Calculated properties

monoclinic HfO2 (P21/c), C on O's site next to S on O's site, charge -1, spin 1/2, on the O site with 4 Hf at a mean 2.20 Å and the O site with 3 Hf at a mean 2.08 Å, about C1 symmetry, nucleus: Hf with 5 O at 2.04 to 2.35 Å, 1 C at 2.17 Å and 1 S at 2.54 Å, 2.17 Å from the atom with the most spin
functional: PBEsol on HSE06 geometries
remark: this charge is never the stable one
net spin on the atom (in its Voronoi cell): 0.022 electrons

zinc-blende GaAs (F-43m), Sn on Ga's site next to a vacancy of As, charge +1, spin 1/2, about Cs symmetry, nucleus: Sn with 3 As at 2.71 to 2.73 Å, part of the defect, 3.32 Å from the atom with the most spin
functional: r2SCAN on HSE06 geometries
remark: this charge is never the stable one
net spin on the atom (in its Voronoi cell): 0.082 electrons

4H-SiC (P6₃mc), oxygen–titanium complex (O_C–Ti_Si), 4H polytype, charge -1, spin 1/2, on the hexagonal site of C and the quasi-cubic site of Si, about Cs symmetry, nucleus: Si with 4 C at 1.84 to 1.91 Å, 3.34 Å from the atom with the most spin, mean of 2 alike
functional: PBEsol on HSE06 geometries
net spin on the atom (in its Voronoi cell): 0.008 electrons

bixbyite Y₂O₃, nickel at the yttrium position, charge -1, spin 1, on the Y site with 6 O at a mean 2.28 Å, about S6 symmetry, nucleus: Y with 6 O at 2.22 to 2.36 Å, 3.97 Å from the atom with the most spin, mean of 6 alike
functional: r2SCAN on HSE06 geometries
net spin on the atom (in its Voronoi cell): 0.002 electrons

C (Fd-3m), tin–vacancy pair (Sn_C–v_C), charge +1, spin 1/2, about C2h symmetry, nucleus: Sn with 6 C at 2.09 to 2.10 Å, part of the defect, 2.09 Å from the atom with the most spin
functional: r2SCAN on HSE06 geometries
net spin on the atom (in its Voronoi cell): 0.000 electrons

wurtzite AlN, hafnium–sulfur complex (Hf_Al–S_N), charge +1, spin 1/2, about Cs symmetry, nucleus: Hf with 4 N at 2.03 to 2.40 Å and 1 S at 2.41 Å, part of the defect and with the most spin
functional: PBEsol on HSE06 geometries
net spin on the atom (in its Voronoi cell): 0.447 electrons

Ga1 In1 O4 Zn1 (P2/m), tungsten at the gallium position, Ga and Zn ordered in rows, charge +2, spin 1/2, about Cs symmetry, nucleus: W with 5 O at 1.84 to 2.11 Å, part of the defect and with the most spin
functional: DD-PBE0 on HSE06 geometries
remark: sensitive to the k-mesh
net spin on the atom (in its Voronoi cell): 0.720 electrons

zircon-type ZrSiO₄, lanthanum–lanthanum complex (La_Zr–La_Zr), charge -1, spin 1/2, about Cs symmetry, nucleus: Si with 4 O at 1.60 to 1.62 Å, 1.62 Å from the atom with the most spin
functional: DD-PBE0 on HSE06 geometries
net spin on the atom (in its Voronoi cell): -0.015 electrons

zinc-blende SiGe, iron at the silicon position, an ordered alloy, charge -1, spin 5/2, about Td symmetry, nucleus: Si with 4 Ge at 2.39 to 2.40 Å, 7.85 Å from the atom with the most spin, mean of 12 alike
functional: DFT-HSE06
remark: the ground state is unsure
net spin on the atom (in its Voronoi cell): 0.008 electrons
net s spin on the atom (in its PAW sphere): 0.001 electrons
net p spin on the atom (in its PAW sphere): 0.003 electrons

Hf1 O4 Zr1 (Pc), aluminum–yttrium complex (Al_Hf–Y_Zr), polar orthorhombic phase, Hf and Zr in alternate (001) planes, charge -1, spin 1/2, about C1 symmetry, nucleus: Hf with 7 O at 2.02 to 2.37 Å, 2.37 Å from the atom with the most spin
functional: DD-PBE0 on HSE06 geometries
remark: this charge is never the stable one
net spin on the atom (in its Voronoi cell): -0.009 electrons

sapphire (Al₂O₃), calcium–copper complex (Ca_Al–Cuᵢ), charge +2, spin 1, about C1 symmetry, nucleus: Cu with 6 O at 1.87 to 1.92 Å and 1 Al at 2.27 Å, part of the defect and with the most spin
functional: DD-PBE0 on HSE06 geometries
net spin on the atom (in its Voronoi cell): 1.046 electrons

zinc-blende GaP (F-43m), chromium at the gallium position, charge 0, spin 3/2, about C3v symmetry, nucleus: P with 4 Ga at 2.35 to 2.36 Å, 5.9 Å from the atom with the most spin, mean of 3 alike
functional: r2SCAN on HSE06 geometries
net spin on the atom (in its Voronoi cell): 0.005 electrons

hexagonal La₂O₃, hafnium–yttrium complex (Hf_La–Y_La), charge 0, spin 1/2, about C1 symmetry, nucleus: La with 7 O at 2.37 to 3.11 Å, 3.62 Å from the atom with the most spin
functional: DD-PBE0 on HSE06 geometries
net spin on the atom (in its Voronoi cell): 0.130 electrons

monoclinic ZrO₂ (P2₁/c), hafnium–yttrium complex (Hf_Zr–Y_Zr), charge +1, spin 1, about C1 symmetry, nucleus: Hf with 7 O at 2.04 to 2.26 Å, part of the defect, 3.83 Å from the atom with the most spin
functional: r2SCAN on HSE06 geometries
net spin on the atom (in its Voronoi cell): -0.001 electrons

β-Ga₂O₃ (C2/m), beryllium–indium complex (Be_Ga–In_Ga), charge +1, spin 1, on the Ga site with 4 O at a mean 1.84 Å and the Ga site with 6 O at a mean 2.00 Å, about C1 symmetry, nucleus: Ga with 4 O at 1.82 to 1.93 Å, 3.2 Å from the atom with the most spin
functional: PBEsol on HSE06 geometries
net spin on the atom (in its Voronoi cell): -0.004 electrons

diamond-cubic Ge (Fd-3m), bismuth-vacancy complex (Bi_Ge–v_Ge), at the measured lattice, charge -2, spin 1/2, about Cs symmetry, nucleus: Bi with 4 Ge at 2.73 to 3.20 Å, part of the defect, 3.29 Å from the atom with the most spin
functional: PBEsol on HSE06 geometries
remark: probably depends on the cell's size; sensitive to the k-mesh
net spin on the atom (in its Voronoi cell): 0.009 electrons

diamond cubic Si (Fd-3m), beryllium substitutional, charge -1, spin 1/2, about Cs symmetry, nucleus: Si with 4 Si at 2.36 to 2.37 Å, 3.91 Å from the atom with the most spin
functional: DFT-HSE06
remark: probably depends on the cell's size
net spin on the atom (in its Voronoi cell): 0.025 electrons
net s spin on the atom (in its PAW sphere): 0.001 electrons
net p spin on the atom (in its PAW sphere): 0.012 electrons
net d spin on the atom (in its PAW sphere): 0.001 electrons

low quartz (SiO₂), hafnium–phosphorus complex (Hf_Si–P_Si), charge 0, spin 1/2, about C1 symmetry, nucleus: Hf with 5 O at 1.91 to 2.82 Å, part of the defect, 3.17 Å from the atom with the most spin
functional: PBEsol on HSE06 geometries
remark: this charge is never the stable one
net spin on the atom (in its Voronoi cell): 0.003 electrons

B1 MgO, boron–titanium complex (B_Mg–Ti_Mg), charge -1, spin 1, about Cs symmetry, nucleus: Ti with 6 O at 2.08 to 2.28 Å and 1 B at 2.17 Å, part of the defect and with the most spin
functional: DD-PBE0 on HSE06 geometries
net spin on the atom (in its Voronoi cell): 1.334 electrons